Computed values

non-crystalline Ta₂O₅-Bi₂O₃-GeO₂-La₂O₃ (molar ratio 42.9:25.9:21.4:9.8) was studied in DFT-r2SCAN (remark: a learned potential made the glass), where its static k value equals 22.050.